According to LDA, Te<sub>2</sub>As<sub>2</sub>S (C2/m, monoclinic) ((100) in-plane biaxial strain of +1.2%) has a strain energy of 2.219 meV per atom and an average in-plane stress (tensile positive) of 1.170 GPa.